Calculated properties

compound  symmetry  case  theory  remark  result
m-ZrO$_2$  -  Au$_{\mathrm{Zr}}$ center, in the q = -3 charge state  r²SCAN  -  Bader charge of Zr (one atom 3.0 Å from the defect's centre) 2.61 e; Bader charge of O (mean over 2 atoms 3.4 Å from the defect's centre) -1.31 e; Bader charge of O (one atom 3.5 Å from the defect's centre) -1.37 e; Bader charge of Zr (one atom 3.5 Å from the defect's centre) 2.61 e; Bader charge of Zr (one atom 3.6 Å from the defect's centre) 2.63 e; Bader charge of Zr (mean over 2 atoms 3.7 Å from the defect's centre) 2.63 e
beta-Ga2O3  C2/m  C on O's site next to Mg on Ga's site, charge +2, spin 1/2, on the O site with 3 Ga at a mean 1.91 Å and the Ga site with 6 O at a mean 2.00 Å, about C1 symmetry, nucleus: Ga with 4 O at 1.79 to 1.94 Å, 2.67 Å from the atom with the most spin  HSE06  the isotropic part lacks core polarization  principal ⁶⁹Ga hyperfine value (smallest in size) 72.5 MHz; principal ⁶⁹Ga hyperfine value (middle in size) 72.9 MHz; principal ⁶⁹Ga hyperfine value (largest in size) 86.7 MHz
YAl$_3$N$_4$  #8  Ba$_{\mathrm{Y}}$ center, ordered phase of the alloy  HSE06  -  distance from the Ba atom to its nearest neighbour, N (charge +1) 2.30 Å; displacement of the Ba atom from the lattice site (charge +1) 0.33 Å; distance from the Ba atom to its nearest neighbour, N (charge 0) 2.31 Å; displacement of the Ba atom from the lattice site (charge 0) 0.28 Å; distance from the Ba atom to its nearest neighbour, N (charge -1) 2.35 Å; displacement of the Ba atom from the lattice site (charge -1) 0.12 Å
a-InGaZnO$_4$  -  O atom (bonded to 2 In, 1 Ga and 1 Zn; 3.42 Å from the defect) at an O vacancy with one H 3.4 Å away (charge -1; as H on metal; the missing O was bonded to 3 In and 1 Ga; the metals nearest to the vacant site are Ga at 1.5 Å, Zn at 1.9 Å, Ga at 2.2 Å, Zn at 3.2 Å and Ga at 3.3 Å)  LAK on r2SCAN geometries  such values missed their lab check; a learned potential made the glass; metals trap two of the electrons, and in HSE06 such forms are almost never as stable as charge +1; the sign means little, as η is near 1  quadrupole coupling C_Q of ¹⁷O -2.10 MHz
a-InGaZnO (In:Ga:Zn = 2:3:1)  -  Ga atom (bonded to 4 O; 2.75 Å from the defect) at an O vacancy with one H 5.5 Å away (charge +1; as H on metal; the missing O was bonded to 1 In and 2 Ga; the metals nearest to the vacant site are Ga at 1.8 Å, Ga at 2.1 Å, In at 2.3 Å, Ga at 2.8 Å and Ga at 3.3 Å)  r²SCAN  such values missed their lab check; a learned potential made the glass; the sign means little, as η is near 1  quadrupole coupling C_Q of ⁷¹Ga -16.9 MHz; field-gradient asymmetry η 0.91
tetragonal rutile SnO$_2$  -  F$_{\mathrm{O}}$–Ga$_{\mathrm{Sn}}$ center, lowest formation energy configuration for each q  HSE06  not checked against measurements  lowest principal value of the elastic dipole (positive if it expands the crystal) (charge 0) -9.3 eV; middle principal value of the elastic dipole (positive if it expands the crystal) (charge 0) -6.5 eV; highest principal value of the elastic dipole (positive if it expands the crystal) (charge 0) 0.4 eV
adsorbate-free Pt(111)  -  O atom (in CO; bonded to C) of the adsorbed product of the step CoCp(CO)2 → Co(C5H5)(CO)* + CO*, surface coverage 0.94 nm⁻²  PBEsol ΔSCF on r2SCAN+rVV10 geometries  not checked against measurements; not fully relaxed in its magnetic state; the product may have lower forms  core-level O 1s binding-energy shift (relative to O bonded to C in gaseous CoCp(CO)2, after adding the adsorbate-free surface's work function) -2.14 eV
HF adsorbed on the Al-terminated RuAl(100) surface pre-covered by 14.9 F nm⁻²  -  surface cell area 1.07 nm²  optB88-vdW//rev-vdW-DF2  the same calculation in rev-vdW-DF2 missed its lab check on clean surfaces; the surface itself rearranges; an adsorbed state may be short-lived  change in adsorption energy from the clean surface (positive if weaker) -0.02 eV